Computed values

At the HSE06-D3(BJ)//r2SCAN+rVV10 level, tris(acetylacetonato)ruthenium adsorbed on amorphous Si3N4 with 4.3 NH2 and 4.3 NH per nm² (2.33 nm² cell) (remark: not checked against measurements; one patch of a glass that a learned potential made; the slab has a lower form) shows an adsorption energy for molecular (undissociated) adsorption, negative if favorable of -1.31 eV.
According to optB88-vdW//r2SCAN+rVV10, bis(2,4-dimethylpentadienyl)ruthenium adsorbed on a full inhibitor layer of aniline (bound by aniline → C6H6N* + ½ H2; 1.9 per nm²) on clean ruthenium (0001) surface (surface cell area 1.57 nm²) (remark: not checked against measurements) has an adsorption energy for molecular (undissociated) adsorption, negative if favorable of -1.17 eV.